Simulation summary

rev-vdW-DF2 predicts that PAsO₄ (space group Pnma) ((001)-plane biaxial strain: -0.8%) has a computed band gap of 4.58 eV.